According to RPBE-D3//r2SCAN+rVV10, GaEt3 adsorbed on bare AlN(10-10) (coverage 1.08 per nm², reacted: split into GaC4H10 (on Al and N) and C2H5 (on Al), 1 Ga-C bond opened) (remark: not checked against measurements; other products may be lower) has a reactive adsorption energy from the gas (negative if exothermic) of -2.76 eV.

At the HSE06-D3//r2SCAN+rVV10 level, HBr on the α-Al2O3(0001) facet, hydroxylated with 5.1 terminal and 5.1 bridging OH per nm² (coverage 0.73 per nm², reacted: split into Br (on Al) and H (on O), 1 Br-H bond opened) (remark: not checked against measurements; other products may be lower) shows a reactive adsorption energy from the gas (negative if exothermic) of -1.25 eV.

According to rev-vdW-DF2//r2SCAN+rVV10, GaMe3 adsorbed on GaN(0001), with three F for every four top Ga atoms (coverage 0.95 per nm², reacted: split into GaC2H6 (on F and Ga) and CH3 (on Ga), 1 Ga-C bond opened) (remark: not checked against measurements; the slab has an unscreened polarization field; other products may be lower) has a reactive adsorption energy from the gas (negative if exothermic) of -2.91 eV.

According to r2SCAN+rVV10 in VASP, SiH2I2 adsorbate on the clean (110) surface of tantalum (coverage 0.81 per nm², reacted: split into SiH (on Ta), H (on Ta) and 2 × I (on Ta), 1 Si-H and 2 I-Si bonds opened) (remark: this method missed its lab check) has a reactive adsorption energy from the gas (negative if exothermic) of -7.58 eV.

At the r2SCAN+rVV10 level, SiH2Cl2/hydroxylated MgO(111) with 13.1 bridging OH nm⁻² (coverage 1.09 per nm², reacted: split into SiH2 (on O) and 2 × Cl (unbound), 2 Si-Cl bonds opened) (remark: not checked against measurements; other products may be lower) shows a reactive adsorption energy from the gas (negative if exothermic) of -1.00 eV.

According to rev-vdW-DF2//r2SCAN+rVV10, Si2H6/bixbyite-In2O3(111) (clean surface) (coverage 0.56 per nm², reacted: split into 2 × SiH3 (on O), 1 Si-Si bond opened) (remark: not checked against measurements; electrons probably enter the slab's conduction band, so it's sensitive to the cell and method; other products may be lower) has a reactive adsorption energy from the gas (negative if exothermic) of -3.85 eV.

At the ωB97M-V//r2SCAN+rVV10 level, AlEt3 adsorbed on Ge(100)-(2×1), with one OH and one H on each dimer, and every OH on the same side of the row (coverage 0.78 per nm², reacted: split into AlC4H11O (with OH from the surface, on O) and C2H5 (on Ge), 1 Al-C bond opened) (remark: not checked against measurements; counts from the monomer, though the vapour can be largely dimers; other products may be lower) shows a reactive adsorption energy from the gas (negative if exothermic) of -3.00 eV.

At the HSE06-D3//r2SCAN+rVV10 level, an N adatom on α-cristobalite SiO2(101) bearing 4.9 nm⁻² OCH3 groups (coverage 0.61 per nm², reacted: NH2 (with H2 from the surface, on C)) (remark: not checked against measurements; other products may be lower) shows a reactive adsorption energy from the gas (negative if exothermic) of -3.46 eV.

According to r2SCAN+rVV10, SiHMe3 adsorbed on hydroxylated wurtzite ZnO(0001), with 5.6 bridging OH per nm² (coverage 0.92 per nm², reacted: split into SiC3H9 (on O) and H (on Zn), 1 Si-H bond opened) (remark: not checked against measurements; the slab has an unscreened polarization field; other products may be lower) has a reactive adsorption energy from the gas (negative if exothermic) of -1.55 eV.

At the r2SCAN+rVV10 level, HBr on clean GaP(110) (coverage 0.80 per nm², reacted: split into Br (on Ga) and H (on P), 1 Br-H bond opened) (remark: this method missed its lab check; other products may be lower) shows a reactive adsorption energy from the gas (negative if exothermic) of -1.74 eV.

According to HSE06-D3//r2SCAN+rVV10, hexafluoroacetylacetone (enol) adsorbed on Si(100)-(2×1), with one F on each dimer atom (coverage 0.85 per nm², reacted: 1 of its O on 1 Si, 1 of its C on 1 Si, inserted into a surface bond, and in the adsorbate 1 O-H bond opened and 1 O-H bond formed, and in the surface 1 Si-Si bond opened) (remark: not checked against measurements; other products may be lower) has a reactive adsorption energy from the gas (negative if exothermic) of -1.33 eV.

At the HSE06-D3//r2SCAN+rVV10 level, Ti(OiPr)4 adsorbed on bare rutile TiO2(110) (coverage 0.65 per nm², reacted: split into TiC9H21O3 (on O and Ti) and C3H7O (on Ti), 1 Ti-O bond opened) (remark: not checked against measurements; depends on the slab's thickness; other products may be lower) shows a reactive adsorption energy from the gas (negative if exothermic) of -3.65 eV.

At the HSE06-D3//r2SCAN+rVV10 level, SiMe2Cl2 adsorbed on bare monoclinic ZrO2(-111) (coverage 0.75 per nm², reacted: split into SiC2H6Cl (on O and Zr) and Cl (on Zr), 1 Si-Cl bond opened) (remark: not checked against measurements; other products may be lower) shows a reactive adsorption energy from the gas (negative if exothermic) of -3.00 eV.

According to rev-vdW-DF2//r2SCAN+rVV10, MoF6 adsorbed on aminated monoclinic HfO2(001), with 3.8 bridging NH2 and 3.8 bridging OH per nm² (coverage 0.95 per nm², reacted: split into MoF5 (on O) and F (on Hf), 1 Mo-F bond opened) (remark: not checked against measurements; the surface is metastable, as it has a lower form; other products may be lower) has a reactive adsorption energy from the gas (negative if exothermic) of -2.33 eV.

At the r2SCAN+rVV10 level, SiH3(NiPr2) on Si0.5Ge0.5(100)-(2×1):Cl, one Cl on every dimer atom (coverage 0.82 per nm², reacted: split into SiC6H16NCl (with Cl from the surface, unbound) and H (on Ge), 1 Si-H bond opened) (remark: not checked against measurements; one random arrangement of the alloy; other products may be lower) shows a reactive adsorption energy from the gas (negative if exothermic) of -1.01 eV.

At the vdW-DF2 level, BCl3 adsorbed on bare IrO2(110) (coverage 0.83 per nm², reacted: split into BCl2 (on Ir and O) and Cl (on Ir), 1 B-Cl bond opened) (remark: the same calculation in r2SCAN+rVV10 missed its lab check; the thin slab distorts; other products may be lower) shows a reactive adsorption energy from the gas (negative if exothermic) of -3.13 eV.

According to HSE06-D3//r2SCAN+rVV10, SiMe3Cl adsorbed on fluorinated bixbyite Y2O3(111), with 9.3 F per nm² (coverage 0.52 per nm², reacted: split into SiC3H9 (on O) and Cl (on Y), 1 Si-Cl bond opened) (remark: not checked against measurements; one of several forms of this termination; other products may be lower) has a reactive adsorption energy from the gas (negative if exothermic) of -2.10 eV.